DFT results

We ran PBEsol on HSE06 geometries on the V_O–F_O pair in theta-Al₂O₃ (charge 0, spin 1/2, on the O site with 3 Al at a mean 1.83 Å and the O site with 3 Al at a mean 1.79 Å, about C1 symmetry, nucleus: O with 4 Al at 1.79 to 2.04 Å, 3.06 Å from the atom with the most spin) and found that its ¹⁷O A_iso is -66.4 MHz, its anisotropic part b of the ¹⁷O hyperfine interaction (A∥ = a_iso + 2b) is -5.57 MHz, its ¹⁷O CQ is -1.17 MHz and its Voronoi spin population of the atom is 0.053 electrons.
When C on O's site next to Ta on Hf's site in monoclinic HfO2 (P21/c) (charge -2, spin 1/2, on the O site with 4 Hf at a mean 2.20 Å, about C1 symmetry, nucleus: O with 2 Hf at 2.03 to 2.11 Å and 1 Ta at 2.08 Å, 2.08 Å from the atom with the most spin) is calculated with HSE06 hybrid DFT, the ¹⁷O A_iso is 4.56 MHz, the anisotropic part b of the ¹⁷O hyperfine interaction (A∥ = a_iso + 2b) is -2.93 MHz, the ¹⁷O CQ is -1.68 MHz, the asymmetry parameter η is 0.85, the Voronoi spin population of the atom is 0.043 electrons and the Ns↑ − Ns↓ in the atom's PAW sphere is -0.001 electrons.
We ran r2SCAN on HSE06 geometries on the W_Hf–Si_Hf pair in ordered Hf₀.₅Zr₀.₅O₂ (Pc, monoclinic) (polar orthorhombic phase, Hf and Zr in alternate (001) planes, charge 0, spin 1, about C1 symmetry, nucleus: O with 1 W at 2.08 Å, 2 Zr at 2.15 to 2.23 Å and 1 Hf at 2.24 Å, 2.08 Å from the atom with the most spin) (remark: in a test radical the isotropic part was over 25% off the all-electron value) and found that its ¹⁷O A_iso is -2.09 MHz and its anisotropic part b of the ¹⁷O hyperfine interaction (A∥ = a_iso + 2b) is 1.70 MHz.
When Ca on Zr's site next to Si on Zr's site in monoclinic ZrO2 (P21/c) (charge -1, spin 1/2, about C1 symmetry, nucleus: O with 3 Zr at 2.03 to 2.14 Å, 2.73 Å from the atom with the most spin) is calculated with HSE06 hybrid DFT (remark: this charge is never the stable one), the ¹⁷O A_iso is -6.03 MHz, the anisotropic part b of the ¹⁷O hyperfine interaction (A∥ = a_iso + 2b) is -4.74 MHz, the ¹⁷O CQ is -0.53 MHz, the asymmetry parameter η is 0.36, the Voronoi spin population of the atom is 0.027 electrons and the Ns↑ − Ns↓ in the atom's PAW sphere is 0.001 electrons.
We ran r2SCAN on HSE06 geometries on Hf on In's site next to interstitial F in bixbyite In2O3 (Ia-3) (charge +1, spin 1/2, on the In site with 6 O at a mean 2.19 Å, about C1 symmetry, nucleus: O with 4 In at 2.13 to 2.23 Å, 2.62 Å from the atom with the most spin) (remark: a lower, rearranged state exists; in a test radical the isotropic part was over 25% off the all-electron value) and found that its ¹⁷O A_iso is -15.7 MHz and its anisotropic part b of the ¹⁷O hyperfine interaction (A∥ = a_iso + 2b) is -16.4 MHz.
We ran HSE06 hybrid DFT on the Hᵢ–F_O pair in HfSiO₄ (I4₁/amd, tetragonal) (charge -1, spin 1/2, about C1 symmetry, nucleus: O with 1 Si at 1.61 Å and 2 Hf at 2.20 Å, 2.2 Å from the atom with the most spin) (remark: this charge is never the stable one) and found that its ¹⁷O A_iso is 1.96 MHz, its anisotropic part b of the ¹⁷O hyperfine interaction (A∥ = a_iso + 2b) is -1.96 MHz, its Voronoi spin population of the atom is 0.042 electrons and its p-orbital spin population in the atom's PAW sphere is 0.002 electrons.
When the Hᵢ–Hf_Ge pair in alpha-quartz GeO₂ (charge 0, spin 1/2, about C1 symmetry, nucleus: O with 2 Ge at 1.73 to 1.78 Å, 1.78 Å from the atom with the most spin) is calculated with r2SCAN on HSE06 geometries (remark: this charge is never the stable one; in a test radical the isotropic part was over 25% off the all-electron value), the ¹⁷O A_iso is -40.0 MHz and the anisotropic part b of the ¹⁷O hyperfine interaction (A∥ = a_iso + 2b) is -3.91 MHz.